[HISS] Si dangling bond (backed by three Si) with added OH near the interface of Al2O3 on Si(001), distance from interface 1 0.9 Å, within Si, upper (001) face adjoining Al2O3 (remark: one site in one model; the site was built around H, so may be tight; a lower structure may be missing; the passivant also bonds to other atoms; not checked against measurements): EB vs. free OH radical, positive if bound, constant charge 0 = 4.64 eV, binding energy (positive if bound) relative to a free OH radical (Fermi level at the VBM of Si) = 4.47 eV, binding energy (positive if bound) relative to a free OH radical (Fermi level at mid-gap of Si) = 4.64 eV, binding energy (positive if bound) relative to a free OH radical (Fermi level at the CBM of Si) = 4.10 eV
[r²SCAN] As dangling bond (backed by one As, one Ga and one In) with added OH near the interface of Al2O3 on As-terminated In0.5Ga0.5As(001), depth 0.9 Å in the In0.5Ga0.5As, upper As-terminated (001) face against Al2O3, interface 1 (remark: one site in one model; the carrier is trapped on other atoms nearby; the site was built around H, so may be tight; a lower structure may be missing; the passivant also bonds to other atoms; a nearby site is lower; a lower state of another sort isn't counted; not checked against measurements): EB vs. free OH radical, positive if bound, constant charge 0 = 3.54 eV